Simulation summary

Task: estimate the r²SCAN result for Sr2Rh3As2 (C2/m).
Answer: K_0 79 GPa